clean (110) surface of AlAs, reaction Si (adatom) + Al (top layer) → Si (top layer) + Al (adatom) (an adatom's exchange into the top layer), in-plane supercell area 1.36 nm² by RPBE//r²SCAN+rVV10 (remark: not checked against measurements) => ΔrE -0.12 eV
monoclinic HfO2 in P21/c, nearest-neighbor F(O)–F(O) pair, energetically preferred configuration in each charge state by r2SCAN meta-GGA (remark: not checked against measurements) => defect relaxation volume for q = 0 -3.1 Å³, biaxial strain coefficient of the formation energy, (001) plane, tensile strain positive, charge state q = 0 48 meV/%, dE_f/dε (uniaxial stress ∥ [100], tensile ε > 0, q = 0) 79 meV/%
an adatom of Cl on free-standing monolayer h-BN by r²SCAN+rVV10 (remark: not checked against measurements) => binding energy of the free neutral atom to the sheet (positive if bound) 0.65 eV
O interstitial in an amorphous Ga-Zn mixed oxide (Ga:Zn = 5:1 by moles of metal), at a site where it rests at charge 0 as a peroxide ion, with O bonded to Ga at 1.90 Å, Ga at 2.23 Å, Zn at 2.36 Å, and O bonded to Ga at 1.96 Å, Ga at 2.08 Å, Fermi level at the conduction band minimum, against ½O2 by HSE06 hybrid DFT (remark: a learned potential made the glass; not checked against measurements, and a related check on crystals missed; one site in one model) => defect formation energy E^f[X^q] for q = 0 1.24 eV, defect formation energy E^f[X^q] for q = -2 -2.39 eV
Si₂Ge≡Ge• centre near the SiO2/relaxed Si0.25Ge0.75(001) interface, 0.9 Å into the Si0.25Ge0.75 from interface 1, total charge 0, reaction: Ge• + H2 → Ge-H + H by HISS (remark: one path at one site in one model; the released atom ends up bonded, not free; the same calculation in HSE06 missed its lab check) => forward energy barrier 0.89 eV
the reaction Rh(Cp)* + H* → Rh* + CpH* on Rh(211) by optB88-vdW//rev-vdW-DF2 (remark: the same calculation in rev-vdW-DF2 missed its lab check; only an estimate, as no saddle converged) => reaction barrier referenced to the separately adsorbed reactants 0.88 eV
the reaction Rh(CH2CHCH2)(CO)2* → Rh(CH2CHCH2)(CO)* + CO* on Al/Rh-terminated RhAl(110) by rev-vdW-DF2 (remark: this method puts whole depositions too far uphill) => reaction energy at infinite separation of the adsorbed species -0.41 eV
NiSi in Pnma, freestanding 2.34 nm (010) film, 14 atomic layers thick, [001] transport direction, T = 300 K by PBEsol on rescaled r²SCAN geometries (remark: not checked against measurements) => Sharvin conductance per unit width 12.7 G₀/nm, ballistic conductance per unit area 0.422 ×10¹⁵ S/m², ballistic conductance per unit area relative to bulk 0.826, CRTA conductivity divided by the bulk value at identical τ 0.589
Si dangling bond (backed by three O) with added Br near the interface of SiO2 on Si(001), 3.1 angstroms inside the SiO2 (amorphous) from interface 1 by HSE06 hybrid DFT (remark: one site in one model; the site was built around H, so may be tight; a lower structure may be missing; not checked against measurements) => Eb(Br) at constant q = 0 (vs. free Br atom, Eb > 0 means bound) 4.25 eV, energy required to remove Br as a free atom with EF at the top of the Si valence band 4.00 eV, binding energy referenced to a single Br atom in vacuum (Fermi level midway between the Si VBM and CBM, positive for exothermic binding) 4.25 eV, Br detachment energy to a free atom (electron chemical potential at the Si conduction band bottom, positive if bound) 4.25 eV
[Ni(C2O4)2(H2O)2]²⁻(aq), octahedral, triplet, ligand bound by 4 carboxyl O; ligand, in any protonation state: oxalate by B3LYP-D4/C-PCM with no outer waters => highest harmonic vibrational frequency 3828 cm^-1
surface reaction H2* + O* → OH* + H* on the W(110) surface by RPBE//rev-vdW-DF2 (remark: not checked against measurements) => reaction energy at infinite separation of the adsorbed species 0.28 eV
Ru(0001) fully covered with fcc-site H, C atom (in C6H19N2Si, which has no bond to the surface; bonded to 3 H and Si; C-Si 1.87 Å) of reacted SiMe2(NMe2)2 (turned into C6H19N2Si (with H from the slab, with no bond to the surface)), at a coverage of 0.99/nm² by r²SCAN on r²SCAN+rVV10 geometries (remark: other products may be lower) => Bader atomic charge q(C) in the electronic ground state -0.77 e